Calculated properties

crystal & space group & system & theory & remark & result \\
\hline
adsorbate-free Ir(111) & - & N atom (bonded to 2 C and Ta) of intact adsorbed Ta(NtBu)(NEt2)3, coverage 0.63 per nm² & r2SCAN on r2SCAN+rVV10 geometries & - & Bader atomic charge q(N) in the electronic ground state -1.26 e; Bader atomic charge q(N) in the core-hole final state, hole charge counted -1.18 e; Bader electrons gained by the adsorbate upon core-hole creation (overestimates the charge transfer) 0.71 \\
the reaction SiH3N(CH3)2* → N(CH3)2* + SiH3* on Si-terminated TaSi2(10-12) precovered with 17.7 Ta per nm² & - & 1.53 nm² cell & optB88-vdW//rev-vdW-DF2 & the same calculation in rev-vdW-DF2 missed its lab check on clean surfaces' barriers; the layer has a lower arrangement that the search missed; further bonds break past the saddle & transition-state energy relative to the gas-phase reactant -3.30 eV \\
the aqueous cleavage of the Si-B bond of SiF3-BH3⁻ (a cluster model of boron-doped silicon) by OH⁻ & - & 3 further explicit waters, etchant at 1 mol/L, associative path & ωB97M-V/SMD//B3LYP-D4 & this method missed its lab check; the change with temperature is unreliable; continuum solvation is poor at so high a charge & maximum Gibbs energy rise from the reactants or any minimum to a later transition state at 80 °C 126.8 kJ/mol; decadic logarithm of the Eyring–Polanyi rate per bond in s⁻¹ at 80 °C with etchant at 1 mol dm⁻³ -5.9 \\
β-Ga$_2$O$_3$ & C2/m & substitutional Nb impurity at the Ga site, octahedral Ga site, charge +1, 1 unpaired electron, no free-carrier scattering, 1e20 defects/cm³ & PBEsol (partly with r2SCAN force constants) + T-matrix and Boltzmann transport & the same calculation in r2SCAN missed its lab check on dopants that give free carriers; leaves out scattering by the defect's spin or reorientation; the longest shear waves are probably too slow & ⟨τ$_{ph}$-def⁻¹⟩ at 1 THz (mass difference only) 0.011 ns⁻¹ \\
orthorhombic (Pca2_1) Hf$_{0.5}$Zr$_{0.5}$O$_2$(001) ferroelectric capacitor with Ti-terminated TiN(111) electrodes at zero bias & - & 8 cation planes thick, ordered alloy, rock-salt TiN strained to fit the film, abrupt single-domain model, polarization counted from cubic fluorite, with Ta in place of the metal of the electrode's first plane at its top interface & TASK on r2SCAN+rVV10 geometries & not checked against measurements; such voltages were far off in lab checks, mostly with the wrong sign & built-in potential difference at zero D field (electron SBH, top minus bottom) 0.59 V \\
non-polar orthorhombic (Pbcn) Hf0.5Zr0.5O2 with Al on 6.25% of the cation sites and H on 3.12% of the anion sites & - & stress-free, one quasi-random Hf15Zr15Al2O62H2 cell & GGA-PBEsol & not checked against measurements & relative energy with respect to the ferroelectric Pca2_1 phase 75.1 meV per formula unit \\
Al(N(CH$_3$)$_2$)2* + NiCl$_2$* → Al(N(CH$_3$)$_2$)2Cl* + NiCl* on the Al-terminated Ni$_2$Al$_3$(10$\bar{1}$1) surface & - & - & rev-vdW-DF2 & this method puts whole depositions too far uphill & ΔE of reaction with adsorbates at infinite separation -0.59 eV \\
bare hexagonal La2O3(0001) & - & surface O atom (bonded to 4 La; 0.9 Å below the adsorbate-free surface's top heavy atom) beside reacted HCl (split into Cl (on La) and H (on O)), coverage 0.83 per nm² & PBEsol ΔSCF on r2SCAN+rVV10 geometries & its lab check passed, but had no case like this; the substrate's O line converged slowly; other products may be lower; a little less sure, as it converged slowly & O 1s BE shift from the substrate signal -0.12 eV \\